Calculations on a nearest-neighbor W_Hf–Sr_Hf pair in monoclinic HfO2 (charge 0, atom: W with 7 O at 1.83 to 2.25 Å, part of the defect) with r2SCAN ΔSCF (remark: such values missed their lab check, which had only other elements) yield a ΔE_B(W 4f) relative to W_Hf (q = +2) of -0.57 eV, a W 4f BE shift due to initial-state effects, relative to the W-on-Hf defect at q = +2 of -0.63 eV and a final-state contribution to the W 4f core-level shift relative to W on the Hf site in charge state +2 of 0.06 eV.
Calculations on a W atom (bonded to 1 H at 1.86 Å and 10 W at 2.69 to 3.28 Å; bonded to the added H; 3.1 Å into the electrode from the electrode's outer plane that the polarization points towards) at interstitial H (3.1 Å into the electrode from the electrode's outer plane that the polarization points away from) in a stack of W(001)/orthorhombic Hf0.5Zr0.5O2/W(001) stack with 6.0 extra O atoms per nm² with r2SCAN ΔSCF (remark: atoms' shifts narrowly missed their lab check; one small model of the interface; the stack has a lower, rebuilt form) yield a W 4f core-level shift (CLS) referenced to the same atom in the defect-free cell of 0.12 eV.